Calculated properties

crystal, symmetry, system, functional, remark, result
"a-InGaZnO₄ (low density, 5.53 g/cc)", -, "Zn atom (bonded to 4 O; 3.62 Å from the defect) at interstitial H (charge -1; as H on metal; nearest metals In at 1.9 Å, In at 2.0 Å, Zn at 2.2 Å, Ga at 3.2 Å and Zn at 3.3 Å)", r²SCAN, "not checked against measurements; a learned potential made the glass; usually not the lowest form at this charge; without the cell's charged background, about 0.2 eV higher per unit of positive charge; with the core hole its sign may differ", initial-state Zn 1s binding-energy shift (relative to its element's mean in the defect-free film) 0.33 eV; initial-state Zn 1s binding-energy shift (relative to the same atom without the defect) -0.01 eV
H₂O* → OH* + H* on the N-terminated ε-TaN(101̄1) surface, -, -, rev-vdW-DF2, this method missed its lab check, activation barrier from the adsorbed reactant 0.17 eV; energy of the transition state relative to the gas-phase reactant -1.12 eV
zinc-blende InP, F-43m, Mo on In's site, HSE06, -, highest stable charge 1 e; lowest stable charge 0.00 e
amorphous WO3 with 4.1 OH per nm² (a model of tungsten's native oxide), -, "reaction O-H* + RuCp2 → O-Ru(C5H5)* + CpH (RuCp2 = bis(cyclopentadienyl)ruthenium), 1.46 nm² cell, gas at 10 Pa", transition-state theory on HSE06-D3(BJ)//r²SCAN+rVV10, "r2SCAN+rVV10 missed its lab check on sticking probabilities; an approximate top, which may be no true saddle; one patch of a glass that a learned potential made; with estimated vibrations", Arrhenius activation energy of the reaction from the adsorbed state (250 °C) 0.96 eV; log10 of the rate constant of the reaction from the adsorbed state in s⁻¹ (250 °C) 3.8; log10 of the reaction probability per collision (250 °C) -6.7